Simulation summary

With HSEsol, we obtain for C3 Ta1 Ti2(11-20) in P-3m1, trigonal (9.2 Å thick layer) a mean density of states in a window of roughly ±0.2 eV centred on EF of 0.253 states/eV per atom.
With SevenNet-l3i5 (machine-learned potential), we obtain for H1 Lu1 Te1(11-20) in P-6m2, hexagonal (3.9 Å thick layer) (remark: doubtful) a specific surface energy of 0.4 J m-2.
Calculations on a neutral Mg vacancy in SrMg4Ge3 in P4/mmm (32-atom cell, from the pure elements) with rVV10 (remark: doubtful: it includes the strain energy of another functional's geometry) yield a formation energy E_f of 0.7 eV.
With GAM, we obtain for Ga on the Zn site (Ga(Zn)) in N12 O1 P6 Zn4 in I-43m, cubic (substituted fraction x = 1/8) a cell spin magnetic moment of 0.999 μB and a highest spin magnetic moment among all atomic sites of 0.346 μB.
Calculations on YMn3Al4O12 in Im-3 with DFT (r2SCAN) (remark: not the ground state) yield a magnetic moment per atom of 0.6 μB per atom.
With DFT (PBEsol), we obtain for the (110) surface of Hf2TaRu in P4/mmm (6.8 Å film) a specific surface energy of 2.3 J m-2.
Calculations on Bi on the As site (Bi(As)) in SC16 GaAs (substituted fraction x = 1/16) with SCAN+rVV10 yield a calculated energy gap between occupied and unoccupied states of 0.045 eV.
With DFT (r2SCAN), we obtain for Cr on the Al site (Cr(Al)) in Al1 Mn1 in Pm-3m, cubic (substituted fraction x = 1/16) (remark: doubtful) a mean density of states in a window of roughly ±0.4 eV centred on EF of 0.555 states/eV per atom, a degree of spin polarisation around EF of -38.28 %, a cell spin magnetic moment of 48.79 μB and a highest spin magnetic moment among all atomic sites of 3.413 μB.
Calculations on Cl2 Cu1 Li4 N1(100) in Immm, orthorhombic (5.4 Å thick layer) with DFT (r2SCAN) yield a nearest-neighbor distance averaged over all atoms of 2.053 angstrom, a slab thickness between the outermost nuclei of 3.614 angstrom and a minimum interatomic distance of 1.776 angstrom.
Calculations on a neutral Zn vacancy in Ca2LaZn2Ga2 in R-3m (28-atom cell, from the pure elements) with PET-OMat-S (machine-learned potential) yield a formation energy E_f of 1.1 eV.
With optPBE-vdW, we obtain for Bi2 Mg1 Sr2(110) in Cmc2_1, orthorhombic (4.7 Å thick layer) an electron affinity (EA) of 3.1 eV.
Calculations on the (100) surface of Sn2Ge3C in Imm2 (9.7 Å film) with DFT (r2SCAN) yield a VBM depth below vacuum of 4.6 eV.
With DFT (PBEsol), we obtain for a (11-20) thin film of Br6 Cd1 In1 Tl1 (thickness ≈ 10 Å) a VBM depth below vacuum of 6.9 eV.
Calculations on Ga substituting for Au in Hf4AuGeN2 in P-6m2 (1 in 4) with r2SCAN+SOC (remark: doubtful) yield a substitution energy of 0.1 eV.
With hybrid DFT (HSE06), we obtain for L1₂-ordered Pt3Ag a mean density of states in a window of roughly ±0.4 eV centred on EF of 0.626 states/eV per atom.
With hybrid DFT (HSE06), we obtain for neutral O in an interstitial position (O(i)) in Ag1 Al1 in P2_1/m, monoclinic (32 atoms/cell) a mean density of states in a window of roughly ±0.4 eV centred on EF of 0.192 states/eV per atom.